DFT results

Calculations on KYIn₂Cl₆ (space group R3, No. 146) (R3 configuration, 70% heteroatomic pairs) with PBEsol (remark: doubtful: it relaxed to a cell whose proportions differ from the given one's by over 8%) yield an energy difference ΔE with respect to the R3 arrangement having 100% dissimilar-atom pairs of 2.650 meV per atom.
With PBEsol, we obtain for Zn2HfSiO6 (space group R3) (remark: without LO-TO splitting) a highest Γ-point phonon frequency of 789 cm-1.
Calculations on TiAu₄ (space group Pnma, No. 62) with PET-MAD-S 1.6 (machine-learned potential) yield a θD from the mean sound velocity of 201.2 K.
With PBEsol, we obtain for Fe₂Co (space group P3̄m1, No. 164) (+1.2% equibiaxial strain in (0001)) an a of 4.002 angstrom, a c-axis length of 2.418 angstrom, a D_calc of 8.448 g/cm^3, an average nearest-neighbor distance ⟨dNN⟩ of 2.418 angstrom, a minimum distance from Co to its nearest neighbors of 2.418 angstrom and a longest Co–X distance (X = first-shell neighbor) of 2.443 angstrom.
With CHGNet 0.3.0 (machine-learned potential), we obtain for Ti2VTe4 (space group P-1) (+2.4% biaxial strain in the (001) plane, other dimensions held) an E_strain of 4.996 meV per atom and a direction-averaged in-plane stress σip (positive for tension) of 1.390 GPa.
With r2SCAN, we obtain for Ni₃Co₇ (space group C2/m, No. 12) (at the lattice parameters of Ni₃Cu₇) an average nearest-neighbor distance ⟨dNN⟩ of 2.490 angstrom and an average of the 12 shortest interatomic distances from the Co site of 2.505 angstrom.
Calculations on C₈H₂F₄S₄ (space group C2/m, No. 12) (at 4.5 GPa) with LDA yield a theoretical smallest direct gap of 1.611 eV.
Calculations on TaMo₃ (space group Immm, No. 71) (ε_[001] = +1%, uniaxial) with r2SCAN yield a volume of 16.3 A^3/atom.
With MACE-MPA-0 (machine-learned potential), we obtain for HfZrNi₄Si₄ (space group Cmmm, No. 65) a volume of 13.7 A^3/atom.
Calculations on TiMnIrRu (space group P4̄3m, No. 215) with r2SCAN yield a D_calc of 11.52 g/cm^3, an average nearest-neighbor distance ⟨dNN⟩ of 2.636 angstrom and an a of 6.113 angstrom.
With PBEsol, we obtain for Fe₂CoPd (space group Cmmm, No. 65) (ε_biax = +1.5% in the (001) plane, all other strains zero) a magnetization M of 1.88 Bohr magnetons per atom.
With PBEsol, we obtain for Nb3Co2Al3 (space group P-62m) a magnetization M of 0.21 Bohr magnetons per atom.
With r2SCAN, we obtain for Ga4AlN2As3 (space group R3m) (at 15 GPa) an a of 3.508 angstrom, a c-axis length of 44.17 angstrom, a D_calc of 5.910 g/cm^3, an average nearest-neighbor distance ⟨dNN⟩ of 2.107 angstrom, a minimum distance from As to its nearest neighbors of 2.268 angstrom and a longest As–X distance (X = first-shell neighbor) of 2.350 angstrom.
Calculations on MnRhNiIn (space group Pmmm, No. 47) with PBEsol yield a lowest zone-center optical phonon frequency (negative if imaginary) of 114.4 cm-1.
Calculations on Ti₄CoCu₃ (space group I4mm, No. 107) (-1.6% equibiaxial strain in (001)) with HSE06 yield a volume of 13.8 A^3/atom.
With LDA, we obtain for AuInTeSe (space group P4mm, No. 99) a N(E) within ~0.2 eV of EF of 0.425 states/eV per atom.